Relaxed structures from a DFT study of Al(CH3)2 adsorbed on Al/Ir-terminated IrAl(110) precovered with 2.9 CH2CHCH2 per nm²

They can include metastable forms and reference structures, such as a clean host or a free molecule. Learned potentials proposed many of the starting structures, and made any amorphous part.

A slab (Al33C11H21Ir32), relaxed in rev-vdW-DF2 with the first 32 atoms held:
97
Lattice="10.4141 0 0 -3.4714 9.8185 0 0 0 25" pbc="T T F"
Ir 0.868 1.227 6
Al 3.471 1.227 6
Ir 6.075 1.227 6
Al 8.678 1.227 6
Al 0 3.682 6
Ir 2.603 3.682 6
Al 5.207 3.682 6
Ir 7.81 3.682 6
Ir -0.868 6.136 6
Al 1.736 6.136 6
Ir 4.339 6.136 6
Al 6.943 6.136 6
Al -1.736 8.591 6
Ir 0.868 8.591 6
Al 3.471 8.591 6
Ir 6.075 8.591 6
Al 0 0 8.126
Ir 2.603 0 8.126
Al 5.207 0 8.126
Ir 7.81 0 8.126
Ir -0.868 2.455 8.126
Al 1.736 2.455 8.126
Ir 4.339 2.455 8.126
Al 6.943 2.455 8.126
Al -1.736 4.909 8.126
Ir 0.868 4.909 8.126
Al 3.471 4.909 8.126
Ir 6.075 4.909 8.126
Ir -2.603 7.364 8.126
Al 0 7.364 8.126
Ir 2.603 7.364 8.126
Al 5.207 7.364 8.126
Ir 0.886 1.223 10.229
Ir 6.105 1.204 10.226
Ir 2.576 3.7 10.227
Ir 7.832 3.661 10.208
Ir -0.863 6.131 10.228
Ir 4.317 6.146 10.21
Ir 0.851 8.601 10.227
Ir 6.071 8.594 10.227
Al 3.48 1.231 10.289
Al 8.676 1.219 10.3
Al 0.003 3.689 10.283
Al 5.211 3.683 10.268
Al 1.735 6.129 10.298
Al 6.935 6.126 10.281
Al -1.734 8.597 10.287
Al 3.478 8.588 10.281
Al 10.376 0.03 12.346
Ir 4.386 2.505 12.332
Ir 6.053 4.857 12.335
Al 0.064 7.334 12.345
Al 5.179 0.082 12.377
Al 1.837 2.444 12.384
Ir -0.823 2.496 12.386
Al 8.584 4.921 12.393
Al 5.261 7.267 12.411
Ir -2.575 7.409 12.387
Ir 2.653 7.399 12.384
Al 6.995 2.444 12.46
Ir 0.838 4.874 12.476
Al 3.459 4.939 12.466
Ir -0.87 9.784 12.487
Ir 4.321 9.763 12.468
C -0.439 2.846 14.491
Al 5.226 3.686 14.526
C 0.671 3.833 14.517
C -2.257 7.794 14.495
C 2.716 7.978 14.475
C -1.063 8.675 14.506
C 3.373 9.315 14.497
C 2.317 0.274 14.645
C 0.403 5.231 14.6
C 4.794 9.418 14.58
H -0.115 8.202 14.793
H 5.332 8.494 14.826
H 6.25 0.345 14.853
H 1.654 3.485 14.855
H -0.625 5.516 14.854
H 1.726 8.019 14.949
H 7.294 8.303 14.946
H 8.697 0.491 15.038
H 1.349 0.679 14.958
H 3.173 0.822 15.043
H -0.169 1.915 15.008
H 9.073 3.257 14.962
H 1.161 5.88 15.04
H -2.099 6.85 15.031
H 3.321 7.229 15.004
H 7.319 2.184 15.338
H 3.116 5.178 15.277
C 3.951 4.632 15.741
C 6.513 2.796 15.769
H 4.522 5.37 16.334
H 6.999 3.58 16.38
H 5.956 2.154 16.477
H 3.514 3.919 16.465

A slab (Al33C11H21Ir32), relaxed in rev-vdW-DF2 with the first 32 atoms held:
97
Lattice="10.4141 0 0 -3.4714 9.8185 0 0 0 25" pbc="T T F"
Ir 0.868 1.227 6
Al 3.471 1.227 6
Ir 6.075 1.227 6
Al 8.678 1.227 6
Al 0 3.682 6
Ir 2.603 3.682 6
Al 5.207 3.682 6
Ir 7.81 3.682 6
Ir -0.868 6.136 6
Al 1.736 6.136 6
Ir 4.339 6.136 6
Al 6.943 6.136 6
Al -1.736 8.591 6
Ir 0.868 8.591 6
Al 3.471 8.591 6
Ir 6.075 8.591 6
Al 0 0 8.126
Ir 2.603 0 8.126
Al 5.207 0 8.126
Ir 7.81 0 8.126
Ir -0.868 2.455 8.126
Al 1.736 2.455 8.126
Ir 4.339 2.455 8.126
Al 6.943 2.455 8.126
Al -1.736 4.909 8.126
Ir 0.868 4.909 8.126
Al 3.471 4.909 8.126
Ir 6.075 4.909 8.126
Ir -2.603 7.364 8.126
Al 0 7.364 8.126
Ir 2.603 7.364 8.126
Al 5.207 7.364 8.126
Ir 0.874 1.224 10.228
Ir 6.084 1.211 10.229
Ir 2.63 3.668 10.208
Ir 7.807 3.684 10.227
Ir 4.371 6.115 10.226
Ir -0.884 6.154 10.21
Ir 0.842 8.61 10.227
Ir 6.059 8.603 10.227
Al 3.466 1.222 10.283
Al 8.674 1.224 10.287
Al 0.008 3.692 10.281
Al 5.214 3.686 10.301
Al 1.736 6.131 10.268
Al 6.948 6.13 10.281
Al -1.729 8.593 10.298
Al 3.471 8.581 10.289
Al 6.901 2.479 12.347
Ir 0.91 4.947 12.335
Ir 2.572 7.301 12.332
Al -3.422 9.768 12.345
Ir 4.314 2.397 12.387
Ir 9.513 2.41 12.389
Al 1.692 2.538 12.393
Al -1.626 4.888 12.41
Ir 7.794 7.304 12.385
Al 5.121 7.361 12.378
Al 1.779 9.725 12.383
Ir 2.627 0.038 12.475
Ir 7.842 0.012 12.486
Al 3.498 4.862 12.461
Ir 6.122 4.943 12.469
Al -0.032 7.364 12.467
C 3.548 0.546 14.517
C 8.815 0.559 14.508
C 4.105 1.922 14.492
C 9.256 1.976 14.495
C 6.231 5.988 14.498
Al 1.736 6.117 14.526
C 7.278 7.046 14.477
C 7.446 0.181 14.644
C 2.141 0.328 14.598
C 6.599 4.612 14.583
H 7.648 4.407 14.832
H 6.1 9.638 14.799
H 1.528 1.201 14.852
H 8.49 2.623 14.946
H 5.233 6.271 14.852
H 0.736 9.555 14.856
H 6.743 0.963 14.95
H 5.071 1.981 15.011
H -0.217 2.135 15.036
H 3.414 2.636 14.96
H 5.897 3.912 15.04
H -2.229 6.716 15.003
H 6.919 7.967 14.955
H 3.735 9.012 15.043
H -1.688 9.215 15.039
H -0.373 7.611 15.269
H 3.85 4.648 15.352
C 0.424 7.014 15.737
C 3.002 5.204 15.776
H -0.074 6.236 16.344
H 2.422 4.485 16.384
H 0.953 7.675 16.447
H 3.416 5.945 16.484

A slab (Al33C11H21Ir32), relaxed in rev-vdW-DF2 with the first 32 atoms held:
97
Lattice="10.4141 0 0 -3.4714 9.8185 0 0 0 25" pbc="T T F"
Ir 0.868 1.227 6
Al 3.471 1.227 6
Ir 6.075 1.227 6
Al 8.678 1.227 6
Al 0 3.682 6
Ir 2.603 3.682 6
Al 5.207 3.682 6
Ir 7.81 3.682 6
Ir -0.868 6.136 6
Al 1.736 6.136 6
Ir 4.339 6.136 6
Al 6.943 6.136 6
Al -1.736 8.591 6
Ir 0.868 8.591 6
Al 3.471 8.591 6
Ir 6.075 8.591 6
Al 0 0 8.126
Ir 2.603 0 8.126
Al 5.207 0 8.126
Ir 7.81 0 8.126
Ir -0.868 2.455 8.126
Al 1.736 2.455 8.126
Ir 4.339 2.455 8.126
Al 6.943 2.455 8.126
Al -1.736 4.909 8.126
Ir 0.868 4.909 8.126
Al 3.471 4.909 8.126
Ir 6.075 4.909 8.126
Ir -2.603 7.364 8.126
Al 0 7.364 8.126
Ir 2.603 7.364 8.126
Al 5.207 7.364 8.126
Ir 0.869 1.218 10.232
Ir 6.072 1.225 10.225
Ir 2.628 3.669 10.234
Ir 7.824 3.672 10.227
Ir -0.874 6.146 10.232
Ir 4.316 6.151 10.246
Ir 0.885 8.577 10.238
Ir 6.094 8.571 10.235
Al 3.481 1.226 10.275
Al 8.691 1.226 10.274
Al 0 3.658 10.255
Al 5.219 3.676 10.29
Al 1.751 6.149 10.278
Al 6.95 6.127 10.274
Al -1.729 8.578 10.291
Al 3.478 8.58 10.286
Ir 0.903 4.921 12.314
Al 1.826 9.777 12.326
Ir 2.67 0.027 12.398
Ir 7.87 0.041 12.386
Al 1.714 2.473 12.369
Al 6.924 2.469 12.366
Al -1.656 4.853 12.38
Al 3.572 4.857 12.358
Ir 6.188 4.905 12.386
Al -0.019 7.361 12.37
Al 5.203 7.389 12.366
Al -3.368 9.779 12.364
Ir 4.347 2.388 12.476
Ir 9.563 2.389 12.475
Ir 7.789 7.305 12.475
Ir 2.683 7.311 12.564
Al 1.721 5.753 14.37
C 3.077 0.377 14.505
C 8.26 0.412 14.49
C 4.166 1.398 14.519
C 9.382 1.395 14.511
C 6.083 5.597 14.452
C 6.82 6.904 14.485
C 3.867 2.793 14.575
C 9.126 2.797 14.593
C -2.165 6.943 14.576
C 2.409 7.923 14.706
H 2.47 9.016 14.702
H 2.831 3.062 14.811
H 8.102 3.106 14.842
H 5.061 5.716 14.842
H -1.649 6.006 14.826
H -0.059 1.031 14.871
H 5.144 1.08 14.903
H 6.276 7.77 14.884
H 2.177 0.763 15.011
H 7.372 0.841 14.984
H -0.521 3.45 15.013
H 4.603 3.467 15.018
H -1.704 7.821 15.035
H -0.088 9.27 15.009
H 5.045 9.298 15.011
H 6.599 4.839 15.065
H 1.463 7.738 15.265
H 3.236 7.59 15.353
C 1.891 5.234 16.267
H 1.551 4.199 16.429
H 2.936 5.299 16.614
H 1.29 5.887 16.921

A slab (Al33C11H21Ir32), relaxed in rev-vdW-DF2 with the first 32 atoms held:
97
Lattice="10.4141 0 0 -3.4714 9.8185 0 0 0 25" pbc="T T F"
Ir 0.868 1.227 6
Al 3.471 1.227 6
Ir 6.075 1.227 6
Al 8.678 1.227 6
Al 0 3.682 6
Ir 2.603 3.682 6
Al 5.207 3.682 6
Ir 7.81 3.682 6
Ir -0.868 6.136 6
Al 1.736 6.136 6
Ir 4.339 6.136 6
Al 6.943 6.136 6
Al -1.736 8.591 6
Ir 0.868 8.591 6
Al 3.471 8.591 6
Ir 6.075 8.591 6
Al 0 0 8.126
Ir 2.603 0 8.126
Al 5.207 0 8.126
Ir 7.81 0 8.126
Ir -0.868 2.455 8.126
Al 1.736 2.455 8.126
Ir 4.339 2.455 8.126
Al 6.943 2.455 8.126
Al -1.736 4.909 8.126
Ir 0.868 4.909 8.126
Al 3.471 4.909 8.126
Ir 6.075 4.909 8.126
Ir -2.603 7.364 8.126
Al 0 7.364 8.126
Ir 2.603 7.364 8.126
Al 5.207 7.364 8.126
Ir 0.889 1.225 10.223
Ir 6.096 1.216 10.202
Ir 2.573 3.706 10.23
Ir 7.829 3.667 10.204
Ir -0.862 6.132 10.233
Ir 4.307 6.157 10.236
Ir 6.085 8.578 10.201
Al 3.482 1.227 10.288
Al 8.679 1.225 10.27
Al 0.002 3.692 10.286
Al 5.21 3.682 10.268
Al 1.739 6.137 10.331
Al 6.936 6.12 10.281
Al -1.733 8.594 10.285
Ir 0.862 8.589 10.254
Al 3.47 8.591 10.28
Al 10.363 0.02 12.327
Ir 4.37 2.502 12.327
Ir 6.039 4.85 12.343
Al 5.2 0.109 12.399
Al 1.827 2.438 12.384
Ir -0.849 2.47 12.365
Al 8.574 4.912 12.39
Al 0.048 7.321 12.354
Al 5.278 7.283 12.388
Ir -2.587 7.406 12.386
Ir 4.323 9.809 12.354
Al 6.976 2.43 12.471
Ir 0.824 4.857 12.492
Al 3.442 4.93 12.465
Ir 2.666 7.451 12.486
Ir -0.881 9.786 12.478
C 4.49 9.22 14.428
C -0.529 2.694 14.488
C 0.581 3.665 14.53
Al 5.18 3.69 14.527
C -2.284 7.781 14.495
C 3.706 7.955 14.493
C -1.091 8.659 14.505
C 2.307 0.258 14.642
C 0.323 5.063 14.616
C 2.281 8.027 14.559
H -0.148 8.178 14.786
H 1.866 9.03 14.756
H 5.514 9.084 14.801
H 1.569 3.314 14.858
H -0.707 5.349 14.864
H 4.191 7.065 14.907
H 7.261 8.282 14.947
H 7.485 0.197 15.018
H 1.345 0.675 14.956
H 3.17 0.795 15.043
H -0.29 1.736 14.966
H 8.979 3.104 14.952
H -2.12 6.834 15.025
H 1.071 5.667 15.127
H 1.762 7.249 15.118
H 7.209 2.118 15.306
H 3.066 5.192 15.27
C 3.865 4.595 15.738
C 6.391 2.694 15.762
H 5.781 1.979 16.346
H 3.372 3.828 16.364
H 4.402 5.263 16.437
H 6.848 3.388 16.491

A slab (Al33C11H21Ir32), relaxed in rev-vdW-DF2 with the first 32 atoms held:
97
Lattice="10.4141 0 0 -3.4714 9.8185 0 0 0 25" pbc="T T F"
Ir 0.868 1.227 6
Al 3.471 1.227 6
Ir 6.075 1.227 6
Al 8.678 1.227 6
Al 0 3.682 6
Ir 2.603 3.682 6
Al 5.207 3.682 6
Ir 7.81 3.682 6
Ir -0.868 6.136 6
Al 1.736 6.136 6
Ir 4.339 6.136 6
Al 6.943 6.136 6
Al -1.736 8.591 6
Ir 0.868 8.591 6
Al 3.471 8.591 6
Ir 6.075 8.591 6
Al 0 0 8.126
Ir 2.603 0 8.126
Al 5.207 0 8.126
Ir 7.81 0 8.126
Ir -0.868 2.455 8.126
Al 1.736 2.455 8.126
Ir 4.339 2.455 8.126
Al 6.943 2.455 8.126
Al -1.736 4.909 8.126
Ir 0.868 4.909 8.126
Al 3.471 4.909 8.126
Ir 6.075 4.909 8.126
Ir -2.603 7.364 8.126
Al 0 7.364 8.126
Ir 2.603 7.364 8.126
Al 5.207 7.364 8.126
Ir 0.869 1.215 10.225
Ir 6.047 1.24 10.206
Ir 2.591 3.699 10.227
Ir 7.805 3.686 10.226
Ir -0.852 6.127 10.224
Ir 4.36 6.121 10.233
Ir 0.84 8.619 10.225
Ir 6.088 8.573 10.213
Al 3.457 1.228 10.296
Al 8.668 1.218 10.278
Al 0.003 3.686 10.287
Al 5.21 3.689 10.281
Al 6.933 6.132 10.297
Al 1.735 6.152 10.295
Al -1.738 8.595 10.281
Al 3.468 8.596 10.273
Al 1.763 2.437 12.345
Ir 2.622 7.44 12.346
Ir 4.297 9.788 12.337
Al 10.302 0.041 12.405
Al 6.973 2.375 12.387
Ir -0.855 2.511 12.386
Ir 4.347 2.516 12.379
Al 3.418 5.012 12.389
Al 8.62 4.965 12.351
Ir -2.585 7.412 12.377
Al 0.066 7.365 12.375
Al 5.172 0.049 12.456
Ir 0.831 4.901 12.486
Ir 6.033 4.868 12.473
Al 5.233 7.366 12.472
Ir -0.929 9.814 12.477
C -0.518 2.882 14.495
C 4.554 2.972 14.484
C -0.134 4.316 14.518
C 5.145 4.332 14.519
C -2.174 7.727 14.478
Al 3.549 8.634 14.542
C -1.876 9.173 14.514
C 6.561 4.504 14.576
C 1.217 4.752 14.649
C -0.549 9.665 14.639
H 0.763 0.015 14.797
H 7.15 3.606 14.803
H -0.923 5.026 14.8
H 0.29 2.256 14.908
H 4.514 5.149 14.885
H -1.312 7.151 14.859
H 0.221 8.945 14.927
H 3.076 0.845 15.047
H 5.228 2.243 14.951
H 3.583 2.931 14.996
H 1.951 4.001 14.958
H 6.961 5.41 15.036
H 1.416 5.751 15.042
H 8.976 2.674 15.056
H 7.35 7.474 15.061
H 5.551 6.923 15.184
H 5.242 0.509 15.722
C 4.84 7.603 15.673
C 2.551 9.602 15.974
H 5.432 8.327 16.263
H 4.266 7 16.402
H 6.798 0.327 16.547
H 2.106 8.87 16.674

A slab (Al32C9H15Ir32), relaxed in rev-vdW-DF2 with the first 32 atoms held:
88
Lattice="10.4141 0 0 -3.4714 9.8185 0 0 0 25" pbc="T T F"
Ir 0.868 1.227 6
Al 3.471 1.227 6
Ir 6.075 1.227 6
Al 8.678 1.227 6
Al 0 3.682 6
Ir 2.603 3.682 6
Al 5.207 3.682 6
Ir 7.81 3.682 6
Ir -0.868 6.136 6
Al 1.736 6.136 6
Ir 4.339 6.136 6
Al 6.943 6.136 6
Al -1.736 8.591 6
Ir 0.868 8.591 6
Al 3.471 8.591 6
Ir 6.075 8.591 6
Al 0 0 8.126
Ir 2.603 0 8.126
Al 5.207 0 8.126
Ir 7.81 0 8.126
Ir -0.868 2.455 8.126
Al 1.736 2.455 8.126
Ir 4.339 2.455 8.126
Al 6.943 2.455 8.126
Al -1.736 4.909 8.126
Ir 0.868 4.909 8.126
Al 3.471 4.909 8.126
Ir 6.075 4.909 8.126
Ir -2.603 7.364 8.126
Al 0 7.364 8.126
Ir 2.603 7.364 8.126
Al 5.207 7.364 8.126
Ir 0.884 1.224 10.226
Ir 6.12 1.197 10.225
Ir 2.565 3.711 10.226
Al 5.211 3.684 10.241
Ir 7.843 3.65 10.207
Ir -0.861 6.131 10.225
Ir 4.302 6.152 10.209
Ir 0.851 8.601 10.224
Ir 6.071 8.594 10.225
Al 3.488 1.242 10.287
Al 8.676 1.219 10.311
Al 0.001 3.688 10.29
Al 1.735 6.129 10.309
Al 6.928 6.114 10.284
Al -1.734 8.596 10.286
Al 3.479 8.587 10.287
Al 10.374 0.031 12.345
Ir 4.389 2.508 12.276
Ir 6.051 4.849 12.279
Al 0.068 7.331 12.344
Al 5.178 0.072 12.36
Al 1.829 2.438 12.364
Ir -0.827 2.496 12.399
Al 8.592 4.93 12.38
Al 5.271 7.274 12.396
Ir -2.57 7.41 12.387
Ir 2.662 7.393 12.397
Al 6.97 2.461 12.509
Ir 0.845 4.875 12.491
Al 3.487 4.921 12.516
Ir -0.863 9.782 12.477
Ir 4.319 9.765 12.481
C -0.485 2.871 14.509
C 0.665 3.811 14.53
C -2.239 7.81 14.493
C 2.724 7.975 14.489
C -1.062 8.719 14.503
C 3.363 9.323 14.507
C 2.285 0.317 14.625
C 0.49 5.221 14.631
C 4.781 9.456 14.599
H 1.637 3.4 14.836
H -0.109 8.271 14.812
H 6.22 0.347 14.853
H 1.303 0.704 14.917
H -0.509 5.576 14.908
H 7.304 8.303 14.946
H 5.338 8.546 14.855
H 8.661 0.545 15.045
H 3.122 0.891 15.028
H -0.254 1.938 15.04
H 9.033 3.322 14.964
H 1.304 5.815 15.049
H -2.057 6.874 15.036
H 3.344 7.234 15.017
H 1.735 8 14.965
